First-principles data

Sr8Sb5Br (I-4, #82), (100) surface; r2SCAN+rVV10; γ_surf: 0.80 J/m²
calcium cadmium oxide Ca2CdO3 (Immm, #71); r2SCAN+rVV10; elastic shear modulus: 72 GPa; E: 181 GPa
TaO(AsO4) (P41212); HSE06; calculated smallest direct band-gap energy Eg,dir: 5.10 eV
intermetallic ThPd3Be2 (P6/mmm, #191); r2SCAN; formation energy: -0.66 eV per atom
lanthanum molybdenum nitride LaMoN3 (C2/c, #15); r2SCAN; theoretical density: 5.63 g/cm^3; energy relative to competing phases: -9 meV/atom; E_coh per atom: 5.88 eV per atom
yttrium platinum aluminum oxide YPtAlO5 (Pbam, #55); r2SCAN; bulk modulus K: 182 GPa
BaSbTe2F (P4/nmm); vdW-DF3-opt2; theoretical density: 5.82 g/cm^3; energy relative to competing phases: 50 meV/atom
CaBi2O4 (C2/m); r2SCAN+rVV10; calculated VBM–CBM gap: 3.05 eV